U₂ReAl₃ (P6₃/mmc) by GGA-PBEsol -> magnetic moment 0.64 μB/atom